| formula | symmetry | system | method | remark | result |
|---|---|---|---|---|---|
| InGaZnO4 with an amorphous structure | - | O atom (neighbours Ga at 1.87 Å (which has 4 O), Ga at 1.96 Å (5 O), Ga at 2.02 Å (6 O), In at 2.21 Å (6 O)), pristine structure from quench run 4 | LAK ΔSCF on r2SCAN geometries | not checked against measurements; a learned potential made the glass | E_B(O 1s) − ⟨E_B(O 1s, defect-free film)⟩ -0.14 eV |
| α-quartz SiO2 | P3221 | Ga on Si's site next to Ge on Si's site, charge -1, atom: O with 1 Ge at 1.70 Å and 1 Ga at 1.83 Å, 1.7 Å from the defect | PBEsol ΔSCF on r2SCAN geometries | such values missed their lab check | O 1s binding energy shift with respect to the pristine bulk -2.20 eV |
| SiO2 on Si(001) under 1.5% biaxial tension | - | O atom (bonded to 2 Si at 1.63 to 1.64 Å with an angle of 133°; 2.5 Å from the defect's centre; 2.8 Å into the amorphous SiO2 from the interface) at an O vacancy (charge 0; 2.6 Å into the amorphous SiO2 from the interface) in a stack | r2SCAN ΔSCF on HSE06 geometries | atoms' shifts narrowly missed their lab check; one small model of the interface | O 1s binding energy shift relative to the average inside the defect-free amorphous SiO2 -0.51 eV |
| wurtzite GaN | P6_3mc, hexagonal | gallium-site aluminum complexed with nitrogen-site oxygen, charge +1, atom: O with 1 Al at 1.90 Å and 3 Ga at 2.06 to 2.08 Å, part of the defect | PBEsol ΔSCF on r2SCAN geometries | such values missed their lab check | O 1s BE shift referenced to the oxygen-on-nitrogen defect with charge +1 0.11 eV |
| HfO2/SiO2 (IL)/Si(001) | - | mean line of the regular O atoms inside the amorphous HfO2 in a stack | r2SCAN ΔSCF on HSE06 geometries | one small model of the interface; includes this model's interface dipole | O 1s binding energy minus its mean inside the amorphous SiO2 on the top side of the channel -1.40 eV |
| monoclinic HfO2(001)/amorphous SiO2 stack | - | O atom (bonded to 4 Hf at 2.13 to 2.26 Å; 3.3 Å from the defect's centre; 5.1 Å into the monoclinic HfO2 from the interface) at interstitial H (charge +1; 4.8 Å into the monoclinic HfO2 from the interface) in a stack | HSE06 ΔSCF | atoms' shifts narrowly missed their lab check; one small model of the interface | defect-induced shift in the O 1s binding energy of the same atom 0.19 eV |
| α-Al2O3 | - | aluminum-site germanium, charge -1, atom: O with 3 Al at 1.79 to 1.90 Å and 1 Ge at 2.08 Å, 2.1 Å from the defect | HSE06 ΔSCF on r2SCAN geometries | such values missed their lab check | O 1s binding energy shift with respect to the pristine bulk -1.32 eV |
| monoclinic HfO2(010) between TiN(001) electrodes with 3.7 more O per nm² | - | O atom (bonded to 3 Hf at 2.07 to 2.27 Å; 2.3 Å from the defect's centre; 4.7 Å into the monoclinic HfO2(010) from the electrode's outer plane) at an O vacancy (4.3 Å into the monoclinic HfO2(010) from the electrode's outer plane) in a stack | r2SCAN ΔSCF | atoms' shifts narrowly missed their lab check; one small model of the interface; includes a wider rearrangement of the stack; the shift's zero is unsure by a few tenths of an eV | O 1s binding energy shift referenced to the average in defect-free monoclinic HfO2(010) at 3–5.5 Å from the metal 0.03 eV |